FeCoB2 (Pmc21), (010) surface, 3.9 Å film / PBEsol / density of states within about 0.2 eV of the Fermi level 0.931 states/eV per atom / spin polarisation near the Fermi level -78.56 % / largest spin moment on one atom 2.247 μB
As2 Pd1 (I4/mmm), nanosheet, 1L / LDA (remark: doubtful) / density of states within about 0.2 eV of the Fermi level 0.210 states/eV per atom
YCuAs2 (P4/nmm), (100) surface, 7.7 Å film / PBE / density of states within about 0.2 eV of the Fermi level 0.320 states/eV per atom
B27 TiSi, (100) surface plane, 9.8 Å thick / LDA / density of states within about 0.2 eV of the Fermi level 0.586 states/eV per atom
Sn2Pb3Si3 (P3m1) / PBEsol (remark: doubtful) / density of states within about 0.2 eV of the Fermi level 0.328 states/eV per atom
Zr2Ti3N5 (C2/m), (001) surface, 14.6 Å film / PBE / density of states within about 0.2 eV of the Fermi level 0.443 states/eV per atom
ordered Ta₀.₅Nb₀.₅B (Amm2) / LDA / density of states within about 0.2 eV of the Fermi level 0.221 states/eV per atom / mean Fermi velocity 6.119 10⁵ m/s
Bi1 Ga1, (110)-cut slab, t ≈ 13 Å, outermost Bi atoms replaced with As / PBEsol (remark: doubtful) / density of states within about 0.2 eV of the Fermi level 0.079 states/eV per atom
hcp Pd (P6₃/mmc), (101̄0) surface plane, 9.4 Å thick / LDA (remark: doubtful: the cells may differ in a second way, such as a distortion that only some of them made, so their differences needn't come from the stated change) / density of states within about 0.2 eV of the Fermi level 1.722 states/eV per atom
ordered InP₀.₅Sb₀.₅ (R3m) / PBE (remark: doubtful) / density of states within about 0.2 eV of the Fermi level 0.043 states/eV per atom
ordered W₀.₅Mo₀.₅N (P3m1), (112̄0) surface plane, 8.7 Å thick / PW91 / density of states within about 0.2 eV of the Fermi level 0.564 states/eV per atom
Ag2 Al1 Cu1 (Cm), (010) surface plane, 7.4 Å thick / r²SCAN / density of states within about 0.2 eV of the Fermi level 0.340 states/eV per atom
B6 La1 (Pm3̄m) / PBE / density of states within about 0.2 eV of the Fermi level 0.119 states/eV per atom
HfTaS2Te2 (P2/m), sheet, 1 layer / PBE+D3(BJ) / density of states within about 0.2 eV of the Fermi level 0.514 states/eV per atom
TiAl3-type NbGa₃ / PBE / density of states within about 0.2 eV of the Fermi level 0.154 states/eV per atom
Cu5 Pt1 (C2/m), (100) surface plane, 15.7 Å thick / PBEsol / density of states within about 0.2 eV of the Fermi level 0.357 states/eV per atom